DFT results

LAK on r2SCAN geometries predicts that an O atom (bonded to 1 In, 1 Ga and 3 Zn; 3.12 Å from the defect) at interstitial H (charge +1; as a hydroxyl; nearest metals Zn at 2.5 Å, Zn at 2.5 Å, Zn at 2.6 Å, In at 2.7 Å and In at 3.2 Å) in amorphous In-Ga-Zn oxide (In:Ga:Zn = 2:1:3) (remark: such values missed their lab check; a learned potential made the glass; includes a lasting rearrangement of the glass) has a C_Q (e²qQ/h) of ¹⁷O of 0.48 MHz. LAK on r2SCAN geometries gives an O atom (neighbours In at 2.04 Å (which has 4 O), In at 2.10 Å (5 O), In at 2.34 Å (5 O), In at 2.47 Å (6 O); 2.39 Å from the defect) at an O vacancy (charge +2; the missing O was bonded to 3 In and 1 Zn; nearest metals In at 2.3 Å, In at 2.3 Å, In at 2.6 Å, Zn at 2.7 Å and In at 3.3 Å) in amorphous ternary oxide containing indium and zinc in a mole ratio of 2 to 1 (remark: such values missed their lab check; a learned potential made the glass; includes a lasting rearrangement of the glass) a C_Q (e²qQ/h) of ¹⁷O of -1.91 MHz and an asymmetry parameter η of the electric field gradient tensor of 0.17. HSE06 on r2SCAN geometries predicts that an O atom (bonded to 1 In and 2 Ga; 3.63 Å from the defect) at interstitial H (charge -1; as a hydroxyl; nearest metals Ga at 2.3 Å, Ga at 2.4 Å, In at 2.8 Å, In at 3.0 Å and In at 3.1 Å) in amorphous ternary oxide containing indium and gallium in a mole ratio of 3 to 1 (remark: such values missed their lab check; a learned potential made the glass; it may ionize in a larger cell; metals trap two of the electrons, and in HSE06 such forms are almost never as stable as charge +1) has a C_Q (e²qQ/h) of ¹⁷O of 5.47 MHz. LAK on r2SCAN geometries gives an O atom (bonded to 3 In; 3.10 Å from the defect) at an O vacancy holding one H (charge +1; as H on metal; the missing O was bonded to 1 In and 2 Ga; nearest metals Ga at 1.9 Å, Ga at 2.5 Å, In at 2.6 Å, In at 2.9 Å and Ga at 3.6 Å) in amorphous ternary oxide containing indium and gallium in a mole ratio of 2 to 1 (remark: such values missed their lab check; a learned potential made the glass) a C_Q (e²qQ/h) of ¹⁷O of 5.18 MHz. LAK on r2SCAN geometries gives an O atom (bonded to 1 In and 2 Ga; 2.84 Å from the defect) at an O vacancy (charge +2; the missing O was bonded to 2 In and 1 Ga; nearest metals Ga at 2.1 Å, In at 2.2 Å, In at 2.4 Å, Ga at 2.9 Å and Ga at 3.4 Å) in amorphous ternary oxide containing indium and gallium in a mole ratio of 1 to 2 (remark: such values missed their lab check; a learned potential made the glass) a C_Q (e²qQ/h) of ¹⁷O of 4.34 MHz. HSE06 on r2SCAN geometries predicts that an O atom (bonded to 2 Ga and 2 Zn; 2.69 Å from the defect) at an O vacancy holding one H (charge +1; as H on metal; the missing O was bonded to 3 Ga; nearest metals Ga at 1.9 Å, Ga at 2.0 Å, Ga at 2.3 Å, Ga at 3.4 Å and Ga at 3.4 Å) in amorphous ternary oxide containing gallium and zinc in a mole ratio of 5 to 1 (remark: such values missed their lab check; a learned potential made the glass) has a C_Q (e²qQ/h) of ¹⁷O of -2.50 MHz. HSE06 on r2SCAN geometries predicts that an O atom (bonded to 2 In and 2 Zn; 3.53 Å from the defect) at an O vacancy holding one H (charge +1; as H on metal; the missing O was bonded to 4 In; nearest metals In at 2.0 Å, In at 2.3 Å, In at 2.5 Å, In at 2.9 Å and Zn at 3.4 Å) in amorphous ternary oxide containing indium and zinc in a mole ratio of 5 to 1 (remark: such values missed their lab check; a learned potential made the glass) has a C_Q (e²qQ/h) of ¹⁷O of 3.05 MHz. r²SCAN predicts that an O atom (bonded to 2 Ga and 1 Zn; 2.52 Å from the defect) at an O vacancy with one H 4.2 Å away (charge -1; as H on metal; the missing O was bonded to 2 In and 1 Zn; the metals nearest to the vacant site are In at 1.6 Å, In at 1.8 Å, Zn at 2.2 Å, Zn at 2.6 Å and In at 3.4 Å) in amorphous InGaZnO4 of low density (5.24 g/cm³) (remark: such values missed their lab check; a learned potential made the glass; metals trap two of the electrons, and in HSE06 such forms are almost never as stable as charge +1) has a C_Q (e²qQ/h) of ¹⁷O of 4.87 MHz and an asymmetry parameter η of the electric field gradient tensor of 0.63. r²SCAN gives an O atom (bonded to 3 In and 1 Ga; 3.69 Å from the defect) at interstitial H (charge +1; as a hydroxyl; nearest metals In at 2.4 Å, In at 2.6 Å, Ga at 3.0 Å, In at 3.1 Å and In at 3.3 Å) in non-crystalline In–Ga–Zn oxide with [In]:[Ga]:[Zn] = 3:2:1 (remark: such values missed their lab check; a learned potential made the glass) a C_Q (e²qQ/h) of ¹⁷O of 2.45 MHz and an asymmetry parameter η of the electric field gradient tensor of 0.76. HSE06 on r2SCAN geometries gives an O atom (bonded to 4 In; 2.85 Å from the defect) at an O vacancy holding one H (charge -1; as H on metal; the missing O was bonded to 2 In, 1 Ga and 1 Zn; nearest metals Zn at 1.9 Å, In at 2.3 Å, In at 2.3 Å, Ga at 2.5 Å and In at 3.4 Å) in amorphous In-Ga-Zn oxide (In:Ga:Zn = 1:2:1) (remark: such values missed their lab check; a learned potential made the glass; it may ionize in a larger cell; metals trap two of the electrons, and in HSE06 such forms are almost never as stable as charge +1) a C_Q (e²qQ/h) of ¹⁷O of -1.31 MHz. r²SCAN predicts that an O atom (bonded to 1 In and 3 Zn; to 2 In and 2 Zn without the defect; 2.90 Å from the defect) at interstitial H (charge -1; as a hydroxyl; nearest metals Zn at 2.2 Å, Zn at 2.2 Å, Zn at 2.6 Å, In at 2.7 Å and In at 2.9 Å) in amorphous ternary oxide containing indium and zinc in a mole ratio of 1 to 2 (remark: such values missed their lab check; a learned potential made the glass; it may ionize in a larger cell; metals trap two of the electrons, and in HSE06 such forms are almost never as stable as charge +1) has a C_Q (e²qQ/h) of ¹⁷O of 1.48 MHz and an asymmetry parameter η of the electric field gradient tensor of 0.14. HSE06 on r2SCAN geometries gives an O atom (bonded to 2 Ga and 1 Zn; 2.65 Å from the defect) at interstitial H (charge -1; as a hydroxyl; nearest metals Zn at 2.2 Å, Zn at 2.5 Å, Ga at 2.5 Å, Ga at 2.7 Å and Ga at 2.7 Å) in amorphous ternary oxide containing gallium and zinc in a mole ratio of 2 to 1 (remark: such values missed their lab check; a learned potential made the glass; the structure isn't a minimum in HSE06; metals trap two of the electrons; includes a lasting rearrangement of the glass) a C_Q (e²qQ/h) of ¹⁷O of 4.58 MHz.